DFT results

We ran mBJ on CsKNa2Te2 (#99) (remark: doubtful) and found that its hole mass (harmonic mean over directions) is 1.323 m_e.
When LuCoSi (#129) is calculated with HISS, the bulk modulus is 118 GPa.
When CuAl7 (#123) is calculated with DFT-r2SCAN, the volume is 15 Å³ per atom.
When Zr2CuGe (#123) (using the Ti2CuGe cell parameters) is calculated with DFT-HSE06 (remark: doubtful), the mean Fermi velocity is 4.609 10⁵ m/s.
We ran WC on NaCaLaH6 (#143) and found that its volume is 12 Å³ per atom.
We ran DFT-r2SCAN on K2NiF4-type Ca2SiO4 ((100) biaxial strain, ε_∥ = +2%, ε_⊥ = 0) and found that its lowest optical phonon at the zone centre (negative if imaginary) is 184.9 cm⁻¹, its mean electronic relative permittivity is 3.494 and its long-wavelength refractive index (mean over directions) is 1.869. Experimentally, unstrained Ca2SiO4 (larnite) has a refractive index of 1.715 (at 589 nm, single tabulated value).
We ran DFT-r2SCAN on Mg4CdO5 (#12) and found that its density is 4.759 g/cm³, its mean distance to the nearest neighbour is 2.087 Å, its lattice constant a is 10.14 Å, its lattice constant b is 3.040 Å, its lattice constant c is 7.533 Å and its β of the conventional cell is 119.5 °.
When InGa3N4 (P-43m) (+1% uniaxial strain along [110]) is calculated with DFT-r2SCAN, the density is 6.325 g/cm³, the mean distance to the nearest neighbour is 1.989 Å, the shortest distance from Ga to its first shell of neighbours is 1.970 Å, the longest distance from Ga to its first shell of neighbours is 1.976 Å and the mean transverse strain is -0.277 %.
We ran DFT (LDA) on α-V2O5 (#59) ((100) in-plane biaxial strain of -1.5%) (remark: doubtful: it relaxed to a cell whose proportions differ from the given one's by over 8%) and found that its energy relative to the unstrained cell is 3.050 meV/atom and its mean in-plane stress, positive in tension is -2.854 GPa.
When SrBi2S6 (P-31m) is calculated with optB86b-vdW, the density of states within about 0.2 eV of the Fermi level is 0.370 states/eV per atom.
When LiLa2AuO2Se2 (#115) ((001) biaxial strain, ε_∥ = +2.4%, ε_⊥ = 0) is calculated with DFT-PBEsol (remark: without LO-TO splitting), the highest zone-center phonon is 412 cm⁻¹.
When CsKRb2Mg4P4 (#107) is calculated with GW (G0W0@r²SCAN), the calculated band gap is 2.7 eV.